{"formula": "hydroxylated α-Al2O3(1-102) (4.1 terminal OH/nm², 4.1 bridging OH/nm²)", "case": "band of the bend of OH bonded to three Al (the lower in wavenumber of 2 such; 5 modes per cell), in-plane cell area of 1.2 nm²", "xc": "rev-vdW-DF2", "remark": "not checked against measurements", "out-of-plane IR intensity per cell [km/mol]": 46}
{"formula": "amorphous HfO2 with 6.7 OH per nm²", "case": "band of the Hf-O stretch of OH bonded to Hf (3 modes per cell), 1.2 nm² cell", "xc": "DFT-PBEsol", "remark": "not checked against measurements; one small patch, and a learned potential made the glass", "out-of-plane IR intensity per cell [km/mol]": 67}
{"formula": "a-SiO2 with 4.1 surface OH sites per nm²", "case": "band of the Si-O stretch of OH bonded to Si (mixed with the motion of the slab's own bonds; bend of OH bonded to Si; the lower in wavenumber of 2 such; one mode per cell) at the reacting site after the step O-H* + SiH3(NiPr2) → O-SiH3* + HNiPr2, in-plane cell area of 1.5 nm²", "xc": "DFT-PBEsol", "remark": "not checked against measurements; one small patch, and a learned potential made the glass; the product may have lower forms; rough, from few k-points", "IR band intensity per simulation cell (sum over both field directions parallel to the surface) [km/mol]": 89}
{"formula": "H-capped (001) face of silicon with 2×1 periodicity", "case": "band of the Si-H stretch of SiH2 bonded to two Si (4 modes per cell) at the reacting site before the step H* + H* → H2(g) (with both atoms from the first of two neighbouring top atoms that aren't dimerised (SiH-H and SiH-H); each site atom also has an outer H), in-plane cell area of 2.4 nm²", "xc": "DFT-PBEsol", "remark": "not checked against measurements; rough, from few k-points", "IR band intensity per simulation cell (sum over both field directions parallel to the surface) [km/mol]": 390}
{"formula": "otherwise H-covered Ge(001)-2×1, with its top layer of Si", "case": "band of the Si-Cl stretch of Cl bonded to Si (one mode per cell) at the reacting site before the step Cl* + H* → HCl(g) (with both atoms from the first of two neighbouring top atoms that aren't dimerised (SiH-Cl and SiH-H); each site atom also has an outer H), in-plane cell area of 2.6 nm²", "xc": "r2SCAN+rVV10", "remark": "not checked against measurements; this method's intensities are noisy on Si and Ge, and weak ones by twofold or more", "out-of-plane IR intensity per cell [km/mol]": 25}
{"formula": "4H-SiC(0001), with one H on each top Si atom", "case": "band of the antisymmetric C-H stretch of CH3 bonded to Si (6 modes per cell) at the reacting site after the step Si-H* + SiMe3(NMe2) → Si-SiMe3* + HNMe2, 1.0 nm² cell", "xc": "DFT-PBEsol", "remark": "not checked against measurements; the product may have lower forms", "out-of-plane IR intensity per cell [km/mol]": 9.3}
{"formula": "amorphous Ta2O5 with 4.7 OH per nm²", "case": "band of the torsion of OH bonded to Ta (mixed with the Ta-O stretch of OH bonded to Ta; one mode per cell), 1.3 nm² cell", "xc": "r2SCAN+rVV10", "remark": "not checked against measurements; one small patch, and a learned potential made the glass", "out-of-plane IR intensity per cell [km/mol]": 6.3}
{"formula": "AlN(10-10) with all Al on-top sites singly occupied by NH2 and all N on-top sites by H", "case": "band of the bend of NH bonded to Al and Si (mixed with the Al-N stretch of NH bonded to Al and Si; symmetric Si-C stretch of CH3 bonded to Si; the lower in wavenumber of 2 such; one mode per cell) at the reacting site after the step N-H* + SiMe3(NMe2) → N-SiMe3* + HNMe2, in-plane cell area of 0.9 nm²", "xc": "DFT-PBEsol", "remark": "not checked against measurements; the product may have lower forms; less sure, as it couples to atoms that were held", "out-of-plane IR intensity per cell [km/mol]": 2.7}
{"formula": "β-Si3N4(0001) with 6.0 NH2 and 6.0 NH per nm²", "case": "band of the N-C stretch of CH2 bonded to C and N (mixed with the N-C stretch of CH3 bonded to N; rock of CH3 bonded to C; 2 modes per cell) at the reacting site after the step N-H* + Hf(NEtMe)4 → N-Hf(NEtMe)3* + HNEtMe, 1.5 nm² cell", "xc": "rev-vdW-DF2", "remark": "not checked against measurements; the product may have lower forms", "out-of-plane IR intensity per cell [km/mol]": 10}
{"formula": "clean Si0.75Ge0.25(001)-2×1", "case": "band of the bend of SiH bonded to Ge and two Si (2 modes per cell) at the reacting site after the step GeH4(g) → GeH3* + H* (at the two atoms of one dimer (bare Si and bare Si)), in-plane cell area of 2.4 nm²", "xc": "r2SCAN+rVV10", "remark": "not checked against measurements; this method's intensities are noisy on Si and Ge, and weak ones by twofold or more; the product may have lower forms", "out-of-plane IR intensity per cell [km/mol]": 0.4}
{"formula": "zinc-blende ZnS(110), with one H2S for each top Zn, a third of them split into SH and H", "case": "band of the torsion of SH2 bonded to Zn (2 modes per cell), 1.2 nm² cell", "xc": "r2SCAN+rVV10", "remark": "not checked against measurements", "out-of-plane IR intensity per cell [km/mol]": 6.2}
{"formula": "clean Si0.5Ge0.5(001)-2×1", "case": "band of the bend of SiH bonded to two Ge and Si (2 modes per cell) at the reacting site after the step GeH4(g) → GeH3* + H* (at the two atoms of one dimer (bare Si and bare Si)), in-plane cell area of 2.5 nm²", "xc": "DFT-PBEsol", "remark": "not checked against measurements; the product may have lower forms", "out-of-plane IR intensity per cell [km/mol]": 0.3}